Computed values

crystal & symmetry & theory & result \\
\hline
MgGa2 & P6_3/mmc & DFT-r2SCAN & net magnetic moment μ 0.00 μB per atom \\
YCuOTe & P4/nmm & DFT-PBE & volume per atom 18.9 Å³/atom \\
BaAg2Bi2 & Cmmm & DFT-r2SCAN & ΔE_f -0.42 eV/atom \\
BaAcTe2F3 & P4mm & r2SCAN+rVV10, from the optical spectrum & Drude plasma energy ħω_p 5.18 eV \\